Relaxed structures from a DFT study of Al(N(CH3)2)3I adsorbed on Al/Cu-terminated η2-CuAl(001) (axes b < c < a)

They can include metastable forms and reference structures, such as a clean host or a free molecule. Learned potentials proposed many of the starting structures, and made any amorphous part.

A slab (Al73C6Cu66H18IN3), relaxed in rev-vdW-DF2 with the first 96 atoms held:
167
Lattice="12.7364 0 0 -3.9308 11.6078 0 0 0 30" pbc="T T F"
Al 2.988 1.012 6
Al 9.356 1.012 6
Cu 0.957 2.48 6.026
Cu 7.325 2.48 6.026
Al 1.677 4.881 6
Al 8.045 4.881 6
Cu -0.354 6.35 6.026
Cu 6.015 6.35 6.026
Al 0.367 8.75 6
Al 6.735 8.75 6
Cu -1.664 10.219 6.026
Cu 4.704 10.219 6.026
Al 0.236 0.08 6.053
Al 6.604 0.08 6.053
Al -1.074 3.949 6.053
Al 5.294 3.949 6.053
Al -2.385 7.819 6.053
Al 3.984 7.819 6.053
Cu 3.058 3.192 7.314
Cu 9.426 3.192 7.314
Cu 1.748 7.061 7.314
Cu 8.116 7.061 7.314
Cu 0.438 10.931 7.314
Cu 6.806 10.931 7.314
Cu 5.284 1.789 7.399
Cu 11.652 1.789 7.399
Cu 3.973 5.659 7.399
Cu 10.341 5.659 7.399
Cu 2.663 9.528 7.399
Cu 9.031 9.528 7.399
Al 0.909 2.464 8.638
Al 7.277 2.464 8.638
Al -0.401 6.334 8.638
Al 5.967 6.334 8.638
Al -1.711 10.203 8.638
Al 4.657 10.203 8.638
Al 3.487 1.181 8.86
Al 9.855 1.181 8.86
Al 2.177 5.05 8.86
Al 8.545 5.05 8.86
Al 0.866 8.919 8.86
Al 7.235 8.919 8.86
Al 4.754 3.767 9.083
Al 11.123 3.767 9.083
Al 3.444 7.636 9.083
Al 9.812 7.636 9.083
Al 2.134 11.505 9.083
Al 8.502 11.505 9.083
Cu 1.69 0.572 10.321
Cu 8.059 0.572 10.321
Cu 0.38 4.442 10.321
Cu 6.748 4.442 10.321
Cu -0.93 8.311 10.321
Cu 5.438 8.311 10.321
Cu 2.605 3.039 10.406
Cu 8.974 3.039 10.406
Cu 1.295 6.908 10.406
Cu 7.663 6.908 10.406
Cu -0.015 10.777 10.406
Cu 6.353 10.777 10.406
Al 3.986 1.35 11.72
Al 10.354 1.35 11.72
Al 0.37 2.282 11.668
Al 6.738 2.282 11.668
Cu 4.707 3.75 11.694
Cu 11.075 3.75 11.694
Al 2.676 5.219 11.72
Al 9.044 5.219 11.72
Al -0.941 6.151 11.668
Al 5.427 6.151 11.668
Cu 3.397 7.62 11.694
Cu 9.765 7.62 11.694
Al 1.366 9.088 11.72
Al 7.734 9.088 11.72
Al -2.251 10.02 11.668
Al 4.117 10.02 11.668
Cu 2.086 11.489 11.694
Cu 8.455 11.489 11.694
Cu 1.75 0.593 12.982
Cu 8.119 0.593 12.982
Cu 0.44 4.462 12.982
Cu 6.808 4.462 12.982
Cu -0.87 8.331 12.982
Cu 5.498 8.331 12.982
Cu 2.666 3.059 13.067
Cu 9.034 3.059 13.067
Cu 1.355 6.928 13.067
Cu 7.723 6.928 13.067
Cu 0.045 10.798 13.067
Cu 6.413 10.798 13.067
Al 4.659 3.734 14.305
Al 11.028 3.734 14.305
Al 3.349 7.604 14.305
Al 9.717 7.604 14.305
Al 2.039 11.473 14.305
Al 8.407 11.473 14.305
Al 7.228 2.443 14.542
Al 5.908 6.318 14.544
Al 4.585 10.174 14.522
Al 0.886 2.432 14.631
Al -0.464 6.31 14.553
Al -1.749 10.216 14.633
Al 3.459 1.173 14.687
Al 9.821 1.158 14.743
Al 7.193 8.915 14.744
Al 2.1 5.05 14.763
Al 8.478 5.029 14.779
Al 0.807 8.871 14.764
Cu 5.442 1.847 16.046
Cu 7.561 0.402 16.145
Cu 4.112 5.706 16.059
Cu 10.493 5.709 16.072
Cu 4.947 8.137 16.148
Cu 2.807 9.568 16.063
Cu 11.816 1.787 16.153
Cu -0.091 4.224 16.224
Cu 6.266 4.283 16.156
Cu -1.433 8.195 16.22
Cu 9.161 9.629 16.152
Cu 1.175 0.398 16.278
Cu 3.328 1.122 17.133
Al 3.919 3.483 17.072
Al 10.317 3.49 17.091
Al 2.657 7.366 17.142
Al 9.009 7.364 17.092
Al 1.304 11.22 17.075
Cu 9.651 1.125 17.21
Cu 7.045 8.84 17.213
Al 5.11 10.354 17.224
Al 7.656 2.594 17.322
Cu 1.995 4.977 17.273
Cu 8.363 4.987 17.299
Al 0.006 6.47 17.305
Al 6.351 6.46 17.325
Cu 0.681 8.864 17.272
Al 7.775 11.259 17.528
Al 1.29 2.528 17.606
Al -1.369 10.379 17.603
H 10.828 1.594 19.642
N 1.175 2.216 19.631
H -0.791 3.075 19.647
H -2.778 8.697 19.597
N -1.669 10.531 19.625
N 7.929 11.321 19.584
H 8.168 9.188 19.667
H 3.93 0.259 19.844
H 3.312 2.096 19.802
H 9.828 0.184 19.993
H 2.637 3.721 20.018
H 6.54 9.771 20.016
H 0.39 10.147 20.027
Al 0.906 0.3 20.053
H 0.513 4.173 20.114
H -1.081 8.541 20.072
C 10.824 0.628 20.154
C 2.473 2.652 20.239
C 0.148 3.138 20.209
C -1.978 9.174 20.174
C 7.611 9.983 20.17
C -0.366 10.917 20.256
H 10.978 0.77 21.237
H -2.263 9.226 21.238
H 2.456 2.507 21.331
H -0.037 2.917 21.273
H 7.822 9.969 21.253
H -0.478 11.004 21.348
I 0.902 0.295 22.661

A slab (Al73C6Cu66H18IN3), relaxed in rev-vdW-DF2 with the first 96 atoms held:
167
Lattice="12.7364 0 0 -3.9308 11.6078 0 0 0 30" pbc="T T F"
Al 2.988 1.012 6
Al 9.356 1.012 6
Cu 0.957 2.48 6.026
Cu 7.325 2.48 6.026
Al 1.677 4.881 6
Al 8.045 4.881 6
Cu -0.354 6.35 6.026
Cu 6.015 6.35 6.026
Al 0.367 8.75 6
Al 6.735 8.75 6
Cu -1.664 10.219 6.026
Cu 4.704 10.219 6.026
Al 0.236 0.08 6.053
Al 6.604 0.08 6.053
Al -1.074 3.949 6.053
Al 5.294 3.949 6.053
Al -2.385 7.819 6.053
Al 3.984 7.819 6.053
Cu 3.058 3.192 7.314
Cu 9.426 3.192 7.314
Cu 1.748 7.061 7.314
Cu 8.116 7.061 7.314
Cu 0.438 10.931 7.314
Cu 6.806 10.931 7.314
Cu 5.284 1.789 7.399
Cu 11.652 1.789 7.399
Cu 3.973 5.659 7.399
Cu 10.341 5.659 7.399
Cu 2.663 9.528 7.399
Cu 9.031 9.528 7.399
Al 0.909 2.464 8.638
Al 7.277 2.464 8.638
Al -0.401 6.334 8.638
Al 5.967 6.334 8.638
Al -1.711 10.203 8.638
Al 4.657 10.203 8.638
Al 3.487 1.181 8.86
Al 9.855 1.181 8.86
Al 2.177 5.05 8.86
Al 8.545 5.05 8.86
Al 0.866 8.919 8.86
Al 7.235 8.919 8.86
Al 4.754 3.767 9.083
Al 11.123 3.767 9.083
Al 3.444 7.636 9.083
Al 9.812 7.636 9.083
Al 2.134 11.505 9.083
Al 8.502 11.505 9.083
Cu 1.69 0.572 10.321
Cu 8.059 0.572 10.321
Cu 0.38 4.442 10.321
Cu 6.748 4.442 10.321
Cu -0.93 8.311 10.321
Cu 5.438 8.311 10.321
Cu 2.605 3.039 10.406
Cu 8.974 3.039 10.406
Cu 1.295 6.908 10.406
Cu 7.663 6.908 10.406
Cu -0.015 10.777 10.406
Cu 6.353 10.777 10.406
Al 3.986 1.35 11.72
Al 10.354 1.35 11.72
Al 0.37 2.282 11.668
Al 6.738 2.282 11.668
Cu 4.707 3.75 11.694
Cu 11.075 3.75 11.694
Al 2.676 5.219 11.72
Al 9.044 5.219 11.72
Al -0.941 6.151 11.668
Al 5.427 6.151 11.668
Cu 3.397 7.62 11.694
Cu 9.765 7.62 11.694
Al 1.366 9.088 11.72
Al 7.734 9.088 11.72
Al -2.251 10.02 11.668
Al 4.117 10.02 11.668
Cu 2.086 11.489 11.694
Cu 8.455 11.489 11.694
Cu 1.75 0.593 12.982
Cu 8.119 0.593 12.982
Cu 0.44 4.462 12.982
Cu 6.808 4.462 12.982
Cu -0.87 8.331 12.982
Cu 5.498 8.331 12.982
Cu 2.666 3.059 13.067
Cu 9.034 3.059 13.067
Cu 1.355 6.928 13.067
Cu 7.723 6.928 13.067
Cu 0.045 10.798 13.067
Cu 6.413 10.798 13.067
Al 4.659 3.734 14.305
Al 11.028 3.734 14.305
Al 3.349 7.604 14.305
Al 9.717 7.604 14.305
Al 2.039 11.473 14.305
Al 8.407 11.473 14.305
Al 7.201 2.428 14.526
Al 5.901 6.309 14.542
Al 0.901 2.469 14.63
Al -0.459 6.3 14.553
Al -1.725 10.202 14.6
Al 4.579 10.19 14.569
Al 3.466 1.171 14.69
Al 0.84 8.88 14.742
Al 9.788 1.164 14.789
Al 8.479 5.024 14.776
Al 2.106 5.061 14.754
Al 7.167 8.896 14.765
Cu 5.445 1.786 16.052
Cu 11.813 1.85 16.11
Cu 4.117 5.717 16.074
Cu 10.493 5.698 16.07
Cu 9.18 9.568 16.055
Cu 2.78 9.655 16.145
Cu 1.181 0.408 16.155
Cu 7.557 0.412 16.214
Cu 6.258 4.27 16.168
Cu -1.411 8.163 16.17
Cu 4.946 8.156 16.16
Cu -0.087 4.231 16.267
Al 3.908 3.437 17.018
Al 7.668 11.217 17.044
Cu 3.293 1.072 17.128
Al 2.644 7.406 17.121
Al 9.035 7.367 17.129
Al 10.36 3.51 17.189
Cu 2.01 4.997 17.244
Cu 0.674 8.939 17.223
Cu 9.682 1.124 17.302
Al 7.707 2.617 17.272
Cu 8.373 4.996 17.293
Al 0.021 6.498 17.302
Al 6.364 6.464 17.319
Cu 7.051 8.844 17.274
Al 5.044 10.333 17.352
Al -1.404 10.319 17.503
Al 1.358 2.518 17.636
Al 1.352 11.352 17.598
H 5.378 2.324 19.339
H -3.739 11.247 19.26
N -1.808 10.382 19.448
N 5.178 0.211 19.538
N 1.569 2.2 19.593
H 8.993 9.514 19.647
Al 3.038 0.551 19.654
H -0.419 1.414 19.773
H 6.892 1.469 19.759
H 3.291 3.463 19.82
C -3.228 10.469 19.846
C 5.799 1.496 19.932
H -0.206 9.036 19.865
H 1.729 4.303 19.99
H -1.826 8.323 19.968
H 1.595 9.768 20.023
C 2.266 3.362 20.213
C -1.235 9.231 20.189
C 0.264 2.095 20.296
H -0.221 3.088 20.321
H 2.981 10.848 20.292
C 1.881 10.769 20.375
H -3.319 10.717 20.918
H 5.625 1.7 21.002
H 0.403 1.752 21.335
H 2.328 3.228 21.303
H -1.251 9.421 21.274
H 1.598 10.879 21.434
I 3.072 0.624 22.322
